{"formula": "Si vacancy with added 3 H near the interface of SiO2 on the polar faces of 4H-SiC", "case": "0.7 Å into the 4H-SiC from interface 1, the Si face, (0001), of 4H-SiC against SiO2", "xc": "TASK", "remark": "one site in one model; one charge is only metastable; the same calculation in HSE06 missed its lab check", "transition level above valence band of 4H-SiC (+1/0) [eV]": -0.32}